Simulation summary

bare Pt(111), reaction MoCl5 → MoCl4* + Cl* at a full inhibitor layer of butanal (bound by butanal → C4H7O* + ½ H2; 5.4 per nm²), 1.67 nm² cell, gas at 10 Pa by transition-state theory on rev-vdW-DF2//r²SCAN+rVV10 (remark: not checked against measurements; a product has no bond to the surface, and might desorb; the adsorbed precursor is ionized, so this holds only at about one per cell; the inhibitors move aside, over an unknown barrier; the product can fall back, so it assumes a further step that takes 1 s; the reference layer relaxed to a lower form; with estimated vibrations) -> log10 of the net rate per site in s⁻¹, ignoring competing reactions (250 °C) -14.5, log10 of the net rate per site in s⁻¹, ignoring competing reactions (400 °C) -14.4, log10 of the net rate per site in s⁻¹, ignoring competing reactions (550 °C) -14.2
amorphous Al2O3 with 7.2 OH/nm², MoO2Cl2 adsorbed on a full inhibitor layer of (dimethylamino)dimethyl(octyl)silane (bound by SiMe2(nOct)(NMe2) + H* → SiC10H23* + C2H7N; 2.7 per nm²), less one molecule per cell,, lateral cell area: 1.11 nm² by ωB97M-V//r²SCAN+rVV10 (remark: not checked against measurements; it binds more strongly between the inhibitors; one patch of a glass that a learned potential made; the slab has a lower form) -> molecular adsorption energy (negative if bound) -0.54 eV
amorphous HfO2 with 6.7 OH/nm², reaction [C4H9S]* + ZnEt2 → Et* + [C4H9S]ZnEt (ZnEt2 = diethylzinc) at a full inhibitor layer of butanethiol (bound by BuSH + OH* → C4H9S* + H2O; 3.3 per nm²), less one molecule per cell,, lateral cell area: 1.19 nm² by rev-vdW-DF2//r²SCAN+rVV10 (remark: not checked against measurements; one patch of a glass that a learned potential made) -> transition-state energy (relative to the separated reactants) 0.40 eV, activation barrier (from the adsorbed state) 0.95 eV, reaction energy (from the separated reactants to the adsorbed products) 0.34 eV, reaction energy (from the separated reactants to the separated products) 1.76 eV
bare cubic TaN(100), distorted, reaction HfCl4 → HfCl3* + Cl* at a full inhibitor layer of 3-hexyne (bound by hexyne → C6H9* + ½ H2; 3.2 per nm²), 1.54 nm² cell by rev-vdW-DF2//r²SCAN+rVV10 (remark: not checked against measurements; from a constrained structure, not a true saddle; its electronic state is in doubt; the ideal slab's distortion is peculiar to this cell; the inhibitors move aside, over an unknown barrier) -> transition-state energy (relative to the separated reactants) 1.24 eV, activation barrier (from the adsorbed state) 1.66 eV
bare W(110) surface, H2 adsorbed on a full inhibitor layer of CF3COOH (bound by CF3COOH → C2OF3* + O* + ½ H2; 3.4 per nm²), lateral cell area: 1.48 nm² by r²SCAN+rVV10 (remark: this method missed its lab check on layers' densities and losses) -> molecular adsorption energy (negative if bound) -0.14 eV
bare Mo(110) surface, reaction [C4H9S]* + ZnEt2 → Et* + [C4H9S]ZnEt* (ZnEt2 = diethylzinc) at a full inhibitor layer of butanethiol (bound by BuSH → C4H9S* + ½ H2; 5.9 per nm²), less one molecule per cell,, 1.54 nm² periodic slab, gas held at 10 Pa by transition-state theory on optB88-vdW//r²SCAN+rVV10 (remark: not checked against measurements; from a constrained structure, not a true saddle; the top may be a constrained point on the way into the layer; with estimated vibrations) -> log10 of the rate constant of the reaction from the adsorbed state in s⁻¹ (250 °C) 7.6
wurtzite CoO(0001) with 5.7 bridging OH per nm² (a model of cobalt's native oxide), carrying the product of Ru(dmbd)(CO)3 → Ru(dmbd)(CO)2* + CO, reaction Ru(dmbd)(CO)2* + H2 → Ru(dmbd)(CO)2(H2) (which leaves the surface), lateral cell area: 1.40 nm² by rev-vdW-DF2//r²SCAN+rVV10 (remark: not checked against measurements; this method nearly closes the oxide's gap) -> activation barrier (from the adsorbed state) 1.02 eV, transition-state energy (relative to the separated reactants) 0.95 eV
bare Ru(0001) surface, (cyclopentadienyl)tris(dimethylamido)hafnium adsorbed on a full inhibitor layer of octylphosphonic acid (bound by OctPO3H2 → PC8H18O3* + ½ H2; 5.7 per nm²), lateral cell area: 1.57 nm² by r²SCAN+rVV10 (remark: not checked against measurements) -> molecular adsorption energy (negative if bound) -0.50 eV